According to LAK on r²SCAN geometries, F-43m BP with [Ge_B] = 1.3×10²¹ cm⁻³ (3.12% of B sites) (periodic array of neutral dopants, at the undoped r2SCAN lattice, no spin-orbit coupling) (remark: not checked against measurements) has an Ω_cell × rms electron–dopant matrix element M_kk′ for k and k′ 0.69 Å⁻¹ apart at 0.04 eV from the band edge of 11 eV Å³.
According to r²SCAN+rVV10, the etch step (*Ge)(*Si)(*SiH)GeH + H2O2(g) → (*Si)(*SiH)GeH(OH) + *Ge(OH) (H2O2 breaking the Ge-Ge back bond) on Si0.5Ge0.5(100)-(2×1):H (one H per dimer atom) (at the Ge that starts bonded to H at 1.54, Si at 2.40, Si at 2.46 and Ge at 2.44 Å, whose 2.44 Å bond breaks, 1.22 nm² cell) (remark: not checked against measurements; one random arrangement of the alloy) has an energy of adsorption before reaction (negative = favourable) of -0.33 eV and a reaction energy from separated reactants to product of -2.82 eV.
According to LAK on r²SCAN geometries, an O atom (of a hydroxyl; neighbours In at 2.15 Å (which has 6 O), In at 2.16 Å (5 O); H at 1.005 Å; 1.01 Å from the defect) at interstitial H (charge +1; as a hydroxyl; nearest metals Zn at 2.2 Å, In at 2.5 Å, In at 2.7 Å, Zn at 2.8 Å and Zn at 2.9 Å) in a-In-Zn-O (cation ratio In:Zn = 1:2) (remark: such values missed their lab check; a learned potential made the glass) has a ¹⁷O NMR quadrupolar coupling parameter C_Q of 5.00 MHz and an electric field gradient asymmetry parameter of 0.83.
At the HSE06-D3(BJ)//r²SCAN+rVV10 level, the reaction In-O-H* + ZnEt2 → In-O-ZnEt* + C2H6 (next cycle's ligand exchange; following O-H* + InMe3 → O-InMe2* + CH4 and then O-InMe2* + H2O → O-InMe(OH)* + CH4 and then O-InMe(OH)* + H2O → O-In(OH)2* + CH4; the grafted In is bonded to one O and one OH of the surface) on α-cristobalite SiO2(101) with 4.9 single silanols per nm² (1.63 nm² cell) (remark: r2SCAN+rVV10 missed its lab check on barriers; the starting surface has a lower form) shows an energy barrier relative to the adsorbed reactants of 0.77 eV, a ΔE_TS (vs. separated reactants) of 0.01 eV and an overall barrier for reaction and desorption, taken as the largest uphill energy difference from any earlier to any later state of 0.77 eV.
According to DFT-r2SCAN, the C–Ga complex (C(O)–Ga(i)) in β-Ga2O3 (in its lowest form at each charge) (remark: not checked against measurements) has a relaxation volume in charge state +3 with the Fermi level at the valence band maximum of 20.9 Å³, a relaxation volume (charge state +3, electron reservoir at the CBM) of 42.6 Å³, a ∂E^f/∂ε_biax, (001) plane, tensile ε > 0, q = +3, E_F = VBM of -433 meV/% and a slope of defect formation energy vs. tensile strain, uniaxial stress along [100], charge +3, Fermi level at the valence band edge of -140 meV/%.
According to r²SCAN ΔSCF on r²SCAN+rVV10 geometries, a C atom (in CH3; bonded to 3 H, and to Ge of the surface; one of 2 alike) of the adsorbed product of the step AlMe2* → AlMe* + Me* (earlier: AlMe3 monomer dissociates at its bond to Me) on clean Ge(100)-p(2×2) surface with asymmetric dimers (coverage 0.78 per nm²) (remark: not checked against measurements; the product may have lower forms) has a C 1s core-level shift with respect to C bound to 3 H and Al in gaseous TMA of -0.85 eV, an initial-state contribution to the C 1s core-level shift relative to C bonded to 3 H and Al in gas-phase AlMe3 of 1.45 eV and a final-state relaxation contribution to the C 1s BE shift with respect to the C atom bonded to 3 H and Al in the gas-phase trimethylaluminium molecule of -2.30 eV.
At the DD-RSH-CAM level, a Ce substitutional on Hf (CeHf) in hafnon (HfSiO4) (remark: not checked against measurements) shows an emission FWHM at room temperature for hole capture in charge state -1 of 0.76 eV.
At the PBEsol on HSE06 geometries level, F on O's site next to Mg on Al's site in θ-Al2O3 (C2/m) (charge +1, spin 1/2, on the O site with 3 Al at a mean 1.83 Å and the Al site with 6 O at a mean 1.93 Å, about C1 symmetry, nucleus: O with 3 Al at 1.77 to 1.87 Å, 2.63 Å from the atom with the most spin) (remark: HSE06, which gave the structure, may spread the hole too far) shows an isotropic hyperfine interaction with the oxygen-17 nucleus of -7.16 MHz, an A_dip(¹⁷O) (A∥ = A_iso + 2A_dip) of -12.1 MHz, a ¹⁷O NQCC of 2.95 MHz and a local spin population from Voronoi analysis of 0.075 electrons.
At the r²SCAN+rVV10 level, a shorted capacitor of wurtzite AlN (0001) between Pt(111) electrodes (8 cation planes thick, fcc Pt strained to fit the film, abrupt single-domain model, with 2/3 N added for each outermost cation at its top interface, polarized away from the top interface, at the interface that the polarization points away from) (remark: not checked against measurements; an electrode reconstructed) shows an out-of-plane separation Δz between the film's outermost cations and the electrode's terminating plane of 5.13 Å, an interface-plane rumpling on the electrode side of 0.09 Å, a net Bader charge on the half of the electrode adjacent to the interface of 0.71 e/nm², an avg. Bader charge, outermost film N of -1.13 e and a Δz_max of the film's N beyond its outermost cations of 3.02 Å.
According to DFT-HSE06, an Au substitutional on Zr (AuZr) in m-ZrO2 (charge +2, spin 1/2, about C1 symmetry, nucleus: Zr with 7 O at 2.03 to 2.28 Å, 2.17 Å from the atom with the most spin) (remark: the isotropic part lacks core polarization) has a ⁹¹Zr dipolar hyperfine term T (A∥ = a_iso + 2T) of -0.48 MHz.
According to r²SCAN on PBEsol geometries, a random distribution of interstitial boron in Co (P6_3/mmc) (3.1 per 100 lattice sites, begun with parallel moments) (remark: this functional tends to overestimate metals' moments) has a N(E_F) of 0.75 states/(eV atom).
At the DFT-r2SCAN level, a near-interface Ga dangling bond with three N back-bonds at SiO2 on both polar faces of Al0.25Ga0.75N (0.6 Å into the Al0.25Ga0.75N from interface 1, the metal face, (0001), of Al0.25Ga0.75N against SiO2, total charge 0, reaction: among the atoms of Ga• + H2O, a step that breaks Ga-O and O-H and forms Al-O, Ga-H, Ga-O and Ga-O) (remark: one path at one site in one model; a more direct path may be much lower; may include a change elsewhere in the stack; not checked against measurements) shows an E_TS − E(DB⁰) − E(H2O, gas) of 0.09 eV.
At the r²SCAN+rVV10 level, t-phase ZrO2 (space group P42/nmc) with 3.12 cation% Zn and 3.12 cation% W (stress-free, one quasi-random Zr30ZnWO64 cell) shows a Bader charge of Zn (average) of 1.40 e.
At the r²SCAN-D4/SMD//B3LYP-D4 with no outer waters level, [Ce(H2O)8]³⁺(aq) + NCS⁻(aq) ⇌ [Ce(NCS)(H2O)7]²⁺(aq) + H2O (ligand, in any protonation state: thiocyanate) (remark: the same calculation in ωB97M-V/SMD missed its lab check; the method's mean absolute error on like measurements is 10.1 log units; Ce's f orbital was held fixed, which can move it by several kJ/mol) shows a log stability constant (log₁₀ K) at 25 °C of 4.5.
According to r²SCAN + T-matrix and Boltzmann transport, Mg on C's site in 3C-SiC (F-43m) (charge +1, 1 unpaired electron, Mg relaxed off the site, like an interstitial beside a vacancy, no free-carrier scattering, 1e20 defects/cm³) (remark: this method missed its lab check on dopants that give free carriers; the defect's scattering is probably a little low; leaves out scattering by the defect's spin or reorientation; may not be converged in the phonon mesh; rough, as its electronic state depends on the k-points) has a phononic thermal conductivity k_ph at 200 K of 190 W m-1 K-1, a phononic thermal conductivity k_ph at 400 K of 123 W m-1 K-1 and a phononic thermal conductivity k_ph at 600 K of 94.0 W m-1 K-1.
According to ωB97M-V//r²SCAN+rVV10, the reaction Mg(NH2)2* → Mg vacancy + Mg(NH2)2(g) at a top Mg atom (originally bonded to 5 F) on MgF2(110) (1.58 nm² cell) (remark: not checked against measurements; a state may be metastable) has a desorption energy of the volatile etch product of 5.00 eV.
According to rev-vdW-DF2, the band of the Ga-O stretch of O bonded to Ga and Si (the higher in wavenumber of 2 such; one mode per cell) at the reacting site after the step O-H* + O-Si(SiCl3)Cl2* → (O)2Si(SiCl3)Cl* + HCl (earlier: Si2Cl6 binds at O-H and loses Cl as HCl; SiCl3 = trichlorosilyl) on OH-terminated amorphous InGaZnO4 (6.9 OH nm⁻²) (1.2 nm² cell) (remark: one small patch, and a learned potential made the glass; the product may have lower forms) has a d_avg of the bonds involved in the stretching mode of 1.828 Å.
According to HSE06 on r²SCAN geometries, Mo migration by the interstitial mechanism in HfB2 (P6/mmm) (remark: not checked against measurements; a lower path may be missing; a hybrid on so coarse a k-mesh is unreliable in a metal) has a barrier to migration parallel to the (001) plane of 2.29 eV.
At the DFT-HSE06 level, an interstitial F atom (F(i)) in O4 Sn1 Zn2 (P4_122) (with the pure elements as reservoirs) (remark: a lower state may be missing; the guest may have taken a host atom's site; not checked against measurements) shows a formation energy with the Fermi level at midgap of 0.34 eV, a preferred defect charge q with the electron chemical potential at mid-gap of 1 e, a defect formation energy at the valence band maximum (q = +2) of -2.33 eV and a defect formation energy at the valence band maximum (q = +1) of -1.32 eV.
According to RPBE//rev-vdW-DF2, the BH3* → BH2* + H* step on the (211) facet of Rh precovered with 1.7 hfac per nm² (1.78 nm² cell, hfac: hexafluoroacetylacetonate) (remark: the layer has a lower arrangement that the search missed; the search may have missed a lower arrangement of the layer; any barrier to entering the layer is left out) has a transition-state energy referenced to the vapour-phase reactant of -1.82 eV.
According to DFT-r2SCAN, a Ga vacancy in the interface region of an Al2O3 overlayer on Ga-terminated GaAs(001) (3.2 Å into the GaAs from interface 1, the upper cation-terminated (001) face of GaAs against Al2O3, at a site bonded to 4 As, Fermi level at the VBM of GaAs, against α-Ga) (remark: one site in one model; includes a wider rearrangement of the stack; not converged with the cell's size; not checked against measurements) has a defect formation energy in charge state 0 of 2.53 eV.
According to rev-vdW-DF2, an ordered monolayer of the alcohol C4H10O (R-OH → RO* + H*, R = butyl, H* on a surface anion) on bare GaN(10-10) surface (remark: not checked against measurements; a small difference, which magnifies errors) has a differential reaction energy per molecule from 2.43 to 3.04 molecules/nm² (negative = favorable) of -3.5 eV and a differential reaction energy per molecule from 3.04 to 4.06 molecules/nm² (negative = favorable) of -2.3 eV.
At the r²SCAN molecular dynamics level, the recoil ejection of Al(NH3) from the surface of AlN(0001), with NH2 on three in four of the top Al atoms and NH3 on the rest (kick along the outward normal to the group Al(NH3) as a whole, which has 3 Al-N bonds to the surface and whose Al lies 2.54 Å below the highest atom, 1.00 nm² cell at 0 K, one trajectory after a recoil of 23.66 eV, the departing fragment being the kicked atoms with any ligands that hung on them, less any that have broken away) shows a m_sph of the departing fragment at t = 44.68 fs of 0.00 μB, a m_sph of the departing fragment at t = 52.27 fs of 0.00 μB, a m_sph of the departing fragment at t = 60.22 fs of 0.00 μB, a m_sph of the departing fragment at t = 88.57 fs of 0.05 μB and a m_sph of the departing fragment at t = 105.07 fs of 0.09 μB.
At the ωB97M-V/C-PCM//B3LYP-D4 level, Si(OSiH3)3–OSiH3 + H2O (aqueous Si–O cleavage assisted by NH3, SiO2 cluster model) (3 further explicit waters, etchant at 1 mol/L, associative path) (remark: this method missed its lab check) shows an activation free energy at 25 °C (largest rise from the reactants or any earlier minimum) of 76.3 kJ mol⁻¹ and a per-bond log10 TST rate (rate in s⁻¹) for 1 M etchant at T = 25 °C of -0.6.